First-principles data

compound, system, functional, remark, result
Ar at the Σ5 (310)[001] symmetric tilt grain boundary in fcc Cu, one solute atom per 0.81 nm², RPBE, the same calculation in r2SCAN missed its lab check, "ΔE_seg for the most stable segregation site, bulk Cu substitutional reference (negative = attractive) -1.54 eV"
"Mo-segregated Cu(111)/wz-AlN(0001̄) coincidence interface, N-terminated", "Cu-site substitutional solute 0.8 Å off the interface plane, 1 solute per 0.72 nm², 13:9 surface-cell ratio, 13.9° in-plane rotation, AlN under -2.2% and -2.2% strain", DFT-r2SCAN, "not checked against measurements; an idealized interface, with no sites tried inside the AlN; the cell's two interfaces act on each other across the thin layer", "ΔE_seg (bulk Cu substitutional reference, negative = exothermic segregation) -0.96 eV"
Mo segregant at the N-terminated Cu(111)/TiN(111) coincidence interface, "substituting on the most open Cu site, one solute atom per 0.66 nm², matched at 4:3 surface cells, rotated by 30°, TiN strained by -2.4% and -2.4%", DFT-r2SCAN, "not checked against measurements; an idealized interface, with no sites tried inside the TiN; the two sides sheared, so it depends on the coverage", "ΔE_seg (bulk Cu substitutional reference, negative = exothermic segregation) -0.03 eV"
P at the coherent Cu(111)/bilayer h-BN interface, "substitution at the most compressed Cu site, coverage one solute per 0.66 nm², 1 and 1 surface cells matched, relative rotation 0°, BN strained 0.7% and 0.7%", r²SCAN+rVV10, "not checked against measurements; an idealized interface, with no sites tried inside the BN", "ΔE_seg (bulk Cu substitutional reference, negative = exothermic segregation) 0.08 eV"
Cu(111)/Si-terminated 3C-SiC(111) coincidence interface containing Hf, "Cu-site substitutional solute 0.9 Å off the interface plane, 1 solute per 0.72 nm², 13:9 surface-cell ratio, 13.9° in-plane rotation, SiC under -1.4% and -1.4% strain", DFT-r2SCAN, "not checked against measurements; an idealized interface, with no sites tried inside the SiC", "ΔE_seg (bulk Cu substitutional reference, negative = exothermic segregation) -0.63 eV"
Se-segregated Cu(111)/Ru(0001) coincidence interface, "on the Cu site 3.2 Å from the interface, 1 solute atom per 0.72 nm², 13:12 surface cell match, 16.1° rotation, Ru strained by -2.7% and -2.7%", DFT-r2SCAN, "not checked against measurements; an idealized interface, with no sites tried inside the Ru", "ΔE_seg (bulk Cu substitutional reference, negative = exothermic segregation) -0.06 eV"
Be segregant at the coincidence interface between Cu(111) and β-Si₃N₄(0001), "substitution at the most compressed Cu site, coverage one solute per 0.50 nm², 9 and 1 surface cells matched, relative rotation 0°, Si₃N₄ strained -0.3% and -0.3%", DFT-r2SCAN, "not checked against measurements; an idealized interface, with no sites tried inside the Si3N4", "ΔE_seg (bulk Cu substitutional reference, negative = exothermic segregation) 0.04 eV"